First-principles data

Compound  System  Functional  Highest occupied level of the slab's upper half (relative to vacuum) [eV]  Lowest unoccupied level of the slab's upper half (relative to vacuum) [eV]
a rearranged form of bare monoclinic ZrO2(001), after adsorbing 0.9 HCl per nm²  1.07 nm² cell  r2SCAN+rVV10  -7.78  -3.23